DFT results

r2SCAN on r2SCAN+rVV10 geometries gives one NO molecule in amorphous silicon oxycarbide with 9% C and no H (modelled as Si42C10O64) (at one cell's lowest site, centred 2.91 Å from the nearest atom of the undisturbed glass, closest contact N to O 2.97 Å) (remark: not checked against measurements; the glass is a bond-switching model; the search can miss sites where the gas takes an electron or reacts) a solution energy (relative to the free gas, negative if bound) of -0.13 eV. optB88-vdW//r2SCAN+rVV10 predicts that the reaction PhPO3H2 → C6H6O3P* + H* (by O-H scission, opening one of the surface's Si-O bonds; PhPO3H2 = phenylphosphonic acid) on methylated amorphous SiO2 with 2.8 Si-CH3/nm² and 1.4 OH/nm² (model of SiOCH) (slab cell with a surface area of 1.45 nm²) (remark: r2SCAN+rVV10 missed its lab check on barriers; a lower path may exist; one patch of a glass that a learned potential made; the slab may have a lower form) has a reaction barrier from the adsorbed state of 1.76 eV and an apparent activation energy relative to the separated reactants of 0.14 eV. HSE06 predicts that Si on Mo's site in 2H-MoS2 (P63/mmc) has a (0/−1) level relative to the valence band maximum of 0.30 eV, a (0/−1) level's depth below the conduction band minimum of 1.15 eV, a (−1/−2) level relative to the valence band maximum of 0.79 eV and a (−1/−2) level's depth below the conduction band minimum of 0.66 eV. ωB97M-V without VV10//ωB97X-D3(BJ) predicts that gaseous Zn(MeCp)2 (name: bis(methylcyclopentadienyl)zinc) has a dipole moment μ of 1.59 D.